Simulation summary

A V_K^{×} center in Ga1 K1 Sb4 in Pnma (calculated in a cell of 48 atoms) was studied in HSE06, where its calculated max. energy gap near EF equals 0.591 eV and its calculated energy gap between occupied and unoccupied states equals 0.000 eV. Within LDA, a neutral Ga vacancy (site 5 of 5) in InGa5Sb6 in P3m1 (36-atom cell) (remark: doubtful: the moment doesn't fit the electron count, so bands are partly filled on this k-mesh) is found to have a calculated energy gap between occupied and unoccupied states of 0.000 eV. A Nb_Ta^{×} center (next to 8 Nb) in ordered Ta0.6Nb0.4 in I4/mmm (calculated in a cell of 25 atoms) was studied in PBEsol, where its density of states N(E) averaged over approximately EF ± 0.4 eV equals 1.355 states/eV per atom. Within LDA, V substituting for Sn in IrSn2 in Fm-3m (1 in 16) is found to have a density of states N(E) averaged over approximately EF ± 0.4 eV of 0.446 states/eV per atom.